{"compound": "Cu2ZnSiTeS3", "space_group": "Cm, No. 8", "system": "hole carriers", "method": "HSE06 + spin-orbit coupling", "Seebeck coefficient at 600 K (doping 1e+18 per cm³) [μV/K]": 686, "Seebeck coefficient at 600 K (doping 1e+19 per cm³) [μV/K]": 487, "Seebeck coefficient at 600 K (doping 1e+20 per cm³) [μV/K]": 290, "Seebeck coefficient at 600 K (doping 1e+21 per cm³) [μV/K]": 105}
{"compound": "Cu3AsS4", "space_group": "P-43m, No. 215", "system": "mobile electrons", "method": "HSE06 + spin-orbit coupling", "Seebeck coefficient at 600 K (doping 1e+18 per cm³) [μV/K]": 47, "Seebeck coefficient at 600 K (doping 1e+19 per cm³) [μV/K]": 46, "Seebeck coefficient at 600 K (doping 1e+20 per cm³) [μV/K]": 38, "Seebeck coefficient at 600 K (doping 1e+21 per cm³) [μV/K]": -20}
{"compound": "RbDyS2", "space_group": "R-3m, No. 166", "system": "hole carriers", "method": "r2SCAN + spin-orbit coupling", "Seebeck coefficient at 600 K (doping 1e+18 per cm³) [μV/K]": 637, "Seebeck coefficient at 600 K (doping 1e+19 per cm³) [μV/K]": 440, "Seebeck coefficient at 600 K (doping 1e+20 per cm³) [μV/K]": 252, "Seebeck coefficient at 600 K (doping 1e+21 per cm³) [μV/K]": 103}
{"compound": "calcium pyrotantalate", "space_group": "C2/m, No. 12", "system": "hole carriers", "method": "r2SCAN + spin-orbit coupling", "Seebeck coefficient at 600 K (doping 1e+18 per cm³) [μV/K]": 790, "Seebeck coefficient at 600 K (doping 1e+19 per cm³) [μV/K]": 592, "Seebeck coefficient at 600 K (doping 1e+20 per cm³) [μV/K]": 396, "Seebeck coefficient at 600 K (doping 1e+21 per cm³) [μV/K]": 214}
{"compound": "Sr6GeO8", "space_group": "Fm-3m, No. 225", "system": "mobile electrons", "method": "HSE06 + spin-orbit coupling", "Seebeck coefficient at 600 K (doping 1e+18 per cm³) [μV/K]": -468, "Seebeck coefficient at 600 K (doping 1e+19 per cm³) [μV/K]": -274, "Seebeck coefficient at 600 K (doping 1e+20 per cm³) [μV/K]": -107}
{"compound": "Sn2O(CN2)", "space_group": "Pccn", "system": "electrons", "method": "HSE06 + spin-orbit coupling", "Seebeck coefficient at 600 K (doping 1e+18 per cm³) [μV/K]": -565, "Seebeck coefficient at 600 K (doping 1e+19 per cm³) [μV/K]": -369, "Seebeck coefficient at 600 K (doping 1e+20 per cm³) [μV/K]": -188, "Seebeck coefficient at 600 K (doping 1e+21 per cm³) [μV/K]": -74}
{"compound": "WMoO6", "space_group": "R3m", "system": "holes", "method": "HSE06 + spin-orbit coupling", "Seebeck coefficient at 600 K (doping 1e+18 per cm³) [μV/K]": 817, "Seebeck coefficient at 600 K (doping 1e+19 per cm³) [μV/K]": 618, "Seebeck coefficient at 600 K (doping 1e+20 per cm³) [μV/K]": 420, "Seebeck coefficient at 600 K (doping 1e+21 per cm³) [μV/K]": 222}
{"compound": "Cs2Te5", "space_group": "Cmcm, No. 63", "system": "mobile electrons", "method": "HSE06 + spin-orbit coupling", "Seebeck coefficient at 600 K (doping 1e+18 per cm³) [μV/K]": -562, "Seebeck coefficient at 600 K (doping 1e+19 per cm³) [μV/K]": -365, "Seebeck coefficient at 600 K (doping 1e+20 per cm³) [μV/K]": -185, "Seebeck coefficient at 600 K (doping 1e+21 per cm³) [μV/K]": -65}
{"compound": "CaZnO2", "space_group": "P3121", "system": "electrons", "method": "r2SCAN + spin-orbit coupling", "Seebeck coefficient at 600 K (doping 1e+18 per cm³) [μV/K]": -466, "Seebeck coefficient at 600 K (doping 1e+19 per cm³) [μV/K]": -272, "Seebeck coefficient at 600 K (doping 1e+20 per cm³) [μV/K]": -106}
{"compound": "Sc2P3N7", "space_group": "P-421m, No. 113", "system": "hole carriers", "method": "HSE06 + spin-orbit coupling", "Seebeck coefficient at 600 K (doping 1e+18 per cm³) [μV/K]": 744, "Seebeck coefficient at 600 K (doping 1e+19 per cm³) [μV/K]": 546, "Seebeck coefficient at 600 K (doping 1e+20 per cm³) [μV/K]": 349, "Seebeck coefficient at 600 K (doping 1e+21 per cm³) [μV/K]": 167}
{"compound": "Sn4SeS3", "space_group": "Pm, No. 6", "system": "mobile electrons", "method": "r2SCAN + spin-orbit coupling", "remark": "The undoped crystal's own electrons and holes change the coefficient by 10 μV/K or more up to 10¹⁸ per cm³ at 900 K, and the second set's often at heavier doping and lower temperature too. Those values hang on the gap, and on giving electrons and holes the same relaxation time. r2SCAN usually makes a gap too narrow. HSE06 gives these bands a gap of 0.99 eV", "Seebeck coefficient at 600 K (doping 1e+18 per cm³) [μV/K]": -504, "Seebeck coefficient at 600 K (doping 1e+19 per cm³) [μV/K]": -311, "Seebeck coefficient at 600 K (doping 1e+20 per cm³) [μV/K]": -159, "Seebeck coefficient at 600 K (doping 1e+21 per cm³) [μV/K]": -82}
{"compound": "α-BaAl2Ge2", "system": "hole carriers", "method": "r2SCAN + spin-orbit coupling", "remark": "The undoped crystal's own electrons and holes change the coefficient by 10 μV/K or more up to 10²⁰ per cm³ at 300 K, up to 10²⁰ at 600 K and up to 10²⁰ at 900 K, and the second set's often at heavier doping and lower temperature too. Those values, of which some even have their sign reversed, hang on the overlap, and on giving electrons and holes the same relaxation time. r2SCAN can close a real gap. HSE06 gives these bands no gap", "Seebeck coefficient at 600 K (doping 1e+18 per cm³) [μV/K]": -25, "Seebeck coefficient at 600 K (doping 1e+19 per cm³) [μV/K]": -22, "Seebeck coefficient at 600 K (doping 1e+20 per cm³) [μV/K]": 12, "Seebeck coefficient at 600 K (doping 1e+21 per cm³) [μV/K]": 54}
{"compound": "KH4C2PO6", "space_group": "P21, No. 4", "system": "hole carriers", "method": "r2SCAN + spin-orbit coupling", "remark": "The holes are so heavy that they may hop rather than move in bands, which the calculation assumes", "Seebeck coefficient at 600 K (doping 1e+18 per cm³) [μV/K]": 804, "Seebeck coefficient at 600 K (doping 1e+19 per cm³) [μV/K]": 606, "Seebeck coefficient at 600 K (doping 1e+20 per cm³) [μV/K]": 407, "Seebeck coefficient at 600 K (doping 1e+21 per cm³) [μV/K]": 206}
{"compound": "CuBe2", "space_group": "Fd-3m", "system": "holes", "method": "r2SCAN + spin-orbit coupling", "remark": "The undoped crystal's own electrons and holes change the coefficient by 10 μV/K or more up to 10²¹ per cm³ at 300 K, up to 10²¹ at 600 K and up to 10²¹ at 900 K, and the second set's often at heavier doping and lower temperature too. Those values, of which some even have their sign reversed, hang on the overlap, and on giving electrons and holes the same relaxation time. r2SCAN can close a real gap", "Seebeck coefficient at 600 K (doping 1e+18 per cm³) [μV/K]": -1, "Seebeck coefficient at 600 K (doping 1e+19 per cm³) [μV/K]": -1, "Seebeck coefficient at 600 K (doping 1e+20 per cm³) [μV/K]": -1, "Seebeck coefficient at 600 K (doping 1e+21 per cm³) [μV/K]": 0}
{"compound": "MoSb2O6", "space_group": "P-1, No. 2", "system": "mobile electrons", "method": "HSE06 + spin-orbit coupling", "Seebeck coefficient at 600 K (doping 1e+18 per cm³) [μV/K]": -629, "Seebeck coefficient at 600 K (doping 1e+19 per cm³) [μV/K]": -431, "Seebeck coefficient at 600 K (doping 1e+20 per cm³) [μV/K]": -233, "Seebeck coefficient at 600 K (doping 1e+21 per cm³) [μV/K]": -50}
{"compound": "lanthanum oxyorthosilicate", "space_group": "P21/c, No. 14", "system": "mobile electrons", "method": "r2SCAN + spin-orbit coupling", "Seebeck coefficient at 600 K (doping 1e+18 per cm³) [μV/K]": -743, "Seebeck coefficient at 600 K (doping 1e+19 per cm³) [μV/K]": -545, "Seebeck coefficient at 600 K (doping 1e+20 per cm³) [μV/K]": -350, "Seebeck coefficient at 600 K (doping 1e+21 per cm³) [μV/K]": -168}